- RbInO2 (space group R3m): HSEsol electron effective mass m* 0.29 mₑ
- Cd2YBiO6 (space group R3, rhombohedral): r²SCAN+rVV10 electron effective mass m* 0.29 mₑ
- SrCa2PbTe4 (space group P2/m, monoclinic): DFT-PBEsol (remark: doubtful) electron effective mass m* 0.38 mₑ
- YScGa2N4 (space group P4mm): r²SCAN+D3(BJ)-ATM (remark: doubtful) electron effective mass m* 0.33 mₑ
- ordered ZnPbSe0.5S1.5 (space group Pm, monoclinic): OFR2 electron effective mass m* 0.46 mₑ
- NaGaGeO4 (space group I-4, tetragonal): DFT-PBEsol electron effective mass m* 0.41 mₑ
- ordered Ga0.6In0.4P0.8Sb0.2 (space group Cm, monoclinic): HSE03 electron effective mass m* 0.09 mₑ
- SrLiAuGeS2Se2 (space group P1, triclinic): HISS electron effective mass m* 0.40 mₑ
- H2InCl5 (space group P1, triclinic): DFT (LDA) electron effective mass m* 0.68 mₑ
- Mg2BeHgZn2Te4S2 (space group P1): DFT-PBEsol electron effective mass m* 0.14 mₑ
- Al5N2P3 (space group R3m): DFT-r2SCAN electron effective mass m* 0.22 mₑ
- CsK2Co3Se6 (space group C2/m): DFT (LDA) (remark: doubtful) electron effective mass m* 0.29 mₑ
- ordered Cd0.8Hg0.2Se0.4Te0.6 (space group Imm2, orthorhombic): r²SCAN+rVV10 electron effective mass m* 0.06 mₑ
- BaMgO2 (space group P4/nmm, tetragonal): MS2 electron effective mass m* 0.51 mₑ
- ordered MoS0.5SeTe0.5 (space group R3m, rhombohedral): r²SCAN+D3(BJ)-ATM electron effective mass m* 0.63 mₑ
- In2Ga5N7 (space group I-4m2, tetragonal): DFT-PBEsol electron effective mass m* 0.09 mₑ
- CuHg2ScSe4 (space group I-4, tetragonal): DFT-r2SCAN electron effective mass m* 0.24 mₑ
- MgCdZn4Te6 (space group P3m1): DFT-r2SCAN electron effective mass m* 0.12 mₑ
- InSe3 (space group P1, triclinic): HLE17 electron effective mass m* 0.38 mₑ
- MgAs4O8 (space group P-1): PBEsol+D3(BJ) electron effective mass m* 0.95 mₑ
- Pb3SnTe4 (space group R-3m): DFT-HSE06 (remark: doubtful) electron effective mass m* 0.14 mₑ
- ordered Sc0.4Ga0.6N (space group Imm2, orthorhombic): DFT-r2SCAN electron effective mass m* 0.82 mₑ
- wolframite-type GaNbO4: DFT-PBEsol electron effective mass m* 1.05 mₑ
- CsKPdO2 (space group C2/m): DFT-r2SCAN electron effective mass m* 1.92 mₑ
- As4SOSe4 (space group Cm, monoclinic): DFT (LDA) electron effective mass m* 0.20 mₑ
- TaV2MoO6 (space group R3, rhombohedral): r²SCAN+rVV10 (remark: doubtful) electron effective mass m* 1.22 mₑ
- KGaGeSeS3 (space group P1, triclinic): DFT (LDA) electron effective mass m* 0.48 mₑ
- Ca3STe2 (space group I4/mmm, tetragonal): DFT-HSE06 (remark: doubtful) electron effective mass m* 0.35 mₑ
- Cs5CuO2Te (space group P4/mmm, tetragonal): DFT-r2SCAN electron effective mass m* 0.57 mₑ
- Ba2SiF8 (space group C2/m, monoclinic): DFT-HSE06 electron effective mass m* 0.58 mₑ
- K3Ta2NbO9 (space group P-3m1, trigonal): r²SCAN+D3(BJ)-ATM electron effective mass m* 0.43 mₑ
- Tl2LiIrCl6 (space group I4/m): HSE12s (remark: doubtful) electron effective mass m* 0.75 mₑ